Task: estimate the hybrid DFT (HSE06) result for a defect pair of a carbon atom occupying a silicon lattice site and a vacant nitrogen site (C_Si–Vac_N) in beta-Si3N4 (3-fold Si-coordinated N site, mean distance 1.74 Å, total magnetic moment 1 μB for q = -2 and 0 μB for q = -3, metastable configuration for q = -2) (remark: it has rearranged away from the named sites; the same atoms are lower as another defect; such values missed their lab check).
Answer: relaxation energy (charge -2, from the geometry of charge -3) 1.29 eV, Huang Rhys factor (charge -2, from the geometry of charge -3) 20, effective phonon energy (charge -2, along the -2/-3 configuration coordinate) 58 meV, relaxation energy (charge -3, from the geometry of charge -2) 0.99 eV, Huang Rhys factor (charge -3, from the geometry of charge -2) 16 and effective phonon energy (charge -3, along the -2/-3 configuration coordinate) 56 meV

Task: estimate the DFT (r2SCAN) result for a silicon atom occupying an yttrium lattice site (Si_Y) in cubic Y2O3 (Y sublattice position coordinated by 6 O atoms, mean separation 2.28 Å, total spin magnetization 1 μB (charge state +2), 0 μB (charge state +1)) (remark: from an extrapolated curve; such values missed their lab check).
Answer: relaxation energy (charge +2, from the geometry of charge +1) 0.74 eV and Huang Rhys factor (charge +2, from the geometry of charge +1) 20

Q: What does DFT (r2SCAN) give for a defect pair of a vacant oxygen site and an interstitial hydrogen atom (Vac_O–H_i) in monoclinic HfO2 (4-fold Hf-coordinated O site, mean distance 2.20 Å, total magnetic moment 1 μB for q = 0 and 0 μB for q = -1, metastable configuration for q = 0) (remark: one charge is never the lowest (negative U); such values missed their lab check)?
A: The relaxation energy (charge 0, from the geometry of charge -1) is 1.57 eV.

Task: estimate the HISS result for a defect pair of a nitrogen atom occupying an oxygen lattice site and a vacant oxygen site (N_O–Vac_O) in bixbyite In2O3 [Ia-3, cubic] (net magnetization 1 μB (q = +2), 0 μB (q = +1), metastable geometry for q = +1) (remark: one charge is never the lowest (negative U); such values missed their lab check).
Answer: relaxation energy (charge +2, from the geometry of charge +1) 1.18 eV, Huang Rhys factor (charge +2, from the geometry of charge +1) 41, effective phonon energy (charge +2, along the +2/+1 configuration coordinate) 25 meV, relaxation energy (charge +1, from the geometry of charge +2) 1.16 eV, Huang Rhys factor (charge +1, from the geometry of charge +2) 32 and effective phonon energy (charge +1, along the +2/+1 configuration coordinate) 33 meV